Task: estimate the WC result for TiPtGe (P4/nmm, No. 129) (biaxially strained by +2.25% in the (001) plane).
Answer: density of states within about 0.2 eV of the Fermi level 0.415 states/eV per atom

Task: estimate the DFT-PBEsol result for PdIn (C2/m, No. 12).
Answer: density of states within about 0.2 eV of the Fermi level 0.363 states/eV per atom, shear modulus (Hill average) 46.00 GPa, Young's modulus (Hill average) 122.9 GPa, energy relative to the CsCl type structure 3.20 meV/atom, Poisson's ratio (Hill average) 0.336 and longitudinal speed of sound in a polycrystal 4.302 km/s

Task: estimate the BEEF-vdW result for Pt2RhAl3 (P4/mmm, No. 123).
Answer: density of states within about 0.2 eV of the Fermi level 0.440 states/eV per atom

Q: What does DFT-r2SCAN give for Ag3In4Sn (P4mm, No. 99) (remark: doubtful)?
A: The density of states within about 0.2 eV of the Fermi level is 0.328 states/eV per atom.

Q: What does DFT-r2SCAN give for Ga3Al2N4P (R3m, No. 160) (at a pressure of 9 GPa)?
A: The density of states within about 0.2 eV of the Fermi level is 0.063 states/eV per atom.

Task: estimate the DFT (LDA) result for Au7Al (Fm-3m, No. 225).
Answer: density of states within about 0.2 eV of the Fermi level 0.307 states/eV per atom

Task: estimate the DFT-r2SCAN result for Hg4SrAs2 (R-3m, No. 166) (-2.4% axial strain in the [11-20] direction).
Answer: density of states within about 0.2 eV of the Fermi level 0.294 states/eV per atom and uniaxial stress, positive in tension -0.435 GPa

Q: What does DFT-r2SCAN give for NbRu2Zn (Fm-3m, No. 225)?
A: The density of states within about 0.2 eV of the Fermi level is 0.819 states/eV per atom, the mean Fermi velocity is 3.743 10⁵ m/s, the shear modulus (Hill average) is 91.51 GPa, the Young's modulus (Hill average) is 243.1 GPa, the elastic constant C11 is 324.4 GPa and the elastic constant C12 is 191.4 GPa.

Task: estimate the DFT-PBEsol result for D019 Fe3Ga (P63/mmc) (spins 120° order).
Answer: density of states within about 0.2 eV of the Fermi level 1.454 states/eV per atom, largest spin moment on one atom 1.732 μB and energy relative to the parallel start 212.2 meV per Fe atom
As measured, Fe3Ga (Fm-3m) has an ordered moment of 2.18 μB (for Fe, 298 K, site D).

Task: estimate the DFT-PBEsol result for Cu5Al4 (I4/mmm).
Answer: density of states within about 0.2 eV of the Fermi level 0.338 states/eV per atom

Task: estimate the SG4 result for molybdenum diphosphide (MoP2) (Cmc21, No. 36) (biaxially strained by -0.8% in the (001) plane).
Answer: density of states within about 0.2 eV of the Fermi level 0.160 states/eV per atom, energy relative to the unstrained cell 2.351 meV/atom and mean in-plane stress, positive in tension -3.229 GPa

Task: estimate the WC result for ScAuPd (P4/mmm, No. 123).
Answer: density of states within about 0.2 eV of the Fermi level 0.589 states/eV per atom

Task: estimate the OFR2 result for TaNiGe (P-62m).
Answer: density of states within about 0.2 eV of the Fermi level 0.732 states/eV per atom and energy relative to the Pnma structure 83.39 meV/atom

Task: estimate the PBEsol+SOC result for MgTaIr2 (P4/mmm, No. 123).
Answer: density of states within about 0.2 eV of the Fermi level 0.670 states/eV per atom and mean Fermi velocity 4.057 10⁵ m/s

Task: estimate the DFT-r2SCAN result for NiAgCu6 (Pmm2, No. 25).
Answer: density of states within about 0.2 eV of the Fermi level 0.381 states/eV per atom

Q: What does r2SCAN+D3(BJ) give for ordered Cd0.5Hg0.5Se (P4/mmm, No. 123)?
A: The density of states within about 0.2 eV of the Fermi level is 0.295 states/eV per atom and the mean Fermi velocity is 5.239 10⁵ m/s.

Task: estimate the DFT-r2SCAN result for MnPtCoAl (F-43m, No. 216).
Answer: density of states within about 0.2 eV of the Fermi level 0.215 states/eV per atom, mean Fermi velocity 7.762 10⁵ m/s, spin polarisation near the Fermi level 70.48 %, shear modulus (Hill average) 88.29 GPa, Young's modulus (Hill average) 228.6 GPa and elastic constant C11 253.1 GPa

Task: estimate the DFT-HSE06 result for Tb3ZrP4 (Cmmm, No. 65).
Answer: density of states within about 0.2 eV of the Fermi level 0.199 states/eV per atom, spin polarisation near the Fermi level 0.03 % and largest spin moment on one atom 6.029 μB

Task: estimate the DFT-PBEsol result for Mn3In2Si (Cmmm, No. 65).
Answer: density of states within about 0.2 eV of the Fermi level 0.687 states/eV per atom, spin polarisation near the Fermi level -42.43 %, Poisson's ratio (Hill average) 0.323, longitudinal speed of sound in a polycrystal 4.555 km/s, transverse speed of sound in a polycrystal 2.328 km/s and elastic Debye temperature 314.5 K

Task: estimate the DFT-HSE06 result for V4ZnC2As (P-6m2, No. 187).
Answer: density of states within about 0.2 eV of the Fermi level 0.362 states/eV per atom, shear modulus (Hill average) 133.0 GPa, Young's modulus (Hill average) 323.0 GPa, elastic constant C11 370.1 GPa, elastic constant C12 95.43 GPa and elastic constant C13 113.8 GPa

Task: estimate the DFT-r2SCAN result for Y3Rh2CuIn3 (P-62m, No. 189).
Answer: density of states within about 0.2 eV of the Fermi level 0.539 states/eV per atom

Task: estimate the WC result for MnFeSi2 (P4/mmm, No. 123).
Answer: density of states within about 0.2 eV of the Fermi level 0.764 states/eV per atom and mean Fermi velocity 3.303 10⁵ m/s

Task: estimate the DFT-HSE06 result for ordered Cd0.125Zn0.875 (Fm-3m, No. 225).
Answer: density of states within about 0.2 eV of the Fermi level 0.333 states/eV per atom

Q: What does DFT (LDA) give for MgNbCo2 (Fm-3m)?
A: The density of states within about 0.2 eV of the Fermi level is 1.005 states/eV per atom, the mean Fermi velocity is 2.313 10⁵ m/s, the spin polarisation near the Fermi level is 7.85 % and the largest spin moment on one atom is 0.127 μB.

Task: estimate the DFT-r2SCAN result for GdCoGe3 (Cmmm, No. 65).
Answer: density of states within about 0.2 eV of the Fermi level 0.471 states/eV per atom, spin polarisation near the Fermi level -20.67 %, shear modulus (Hill average) 63.71 GPa, Young's modulus (Hill average) 159.3 GPa, largest spin moment on one atom 7.121 μB and energy relative to the I4mm structure -8.28 meV/atom

Task: estimate the revTPSS result for ScAuSn (P-6m2, No. 187).
Answer: density of states within about 0.2 eV of the Fermi level 0.508 states/eV per atom and mean Fermi velocity 5.162 10⁵ m/s

Task: estimate the DFT-PBEsol result for In4NAs3 (Pmm2, No. 25) (under biaxial strain of +1.5% in the (001) plane, other dimensions fixed).
Answer: density of states within about 0.2 eV of the Fermi level 0.049 states/eV per atom, energy relative to the unstrained cell 4.507 meV/atom and mean in-plane stress, positive in tension 2.017 GPa

Task: estimate the DFT-PBEsol result for Mo2CoB2 (Immm, No. 71).
Answer: density of states within about 0.2 eV of the Fermi level 0.531 states/eV per atom

Task: estimate the vdW-DF-cx result for SnCdSSe (Pm, No. 6).
Answer: density of states within about 0.2 eV of the Fermi level 0.080 states/eV per atom

Task: estimate the optB88-vdW result for CsFe2As2 (I4/mmm, No. 139).
Answer: density of states within about 0.2 eV of the Fermi level 0.814 states/eV per atom, spin polarisation near the Fermi level -63.05 % and largest spin moment on one atom 0.839 μB

Task: estimate the vdW-DF3-opt1 result for Ba2TaO4 (I4/mmm, No. 139).
Answer: density of states within about 0.2 eV of the Fermi level 0.296 states/eV per atom

Task: estimate the DFT-HSE06 result for Zn2InSb2 (I4/mmm, No. 139) (biaxially strained by -1.2% in the (110) plane).
Answer: density of states within about 0.2 eV of the Fermi level 0.294 states/eV per atom, energy relative to the unstrained cell 1.373 meV/atom and mean in-plane stress, positive in tension -0.655 GPa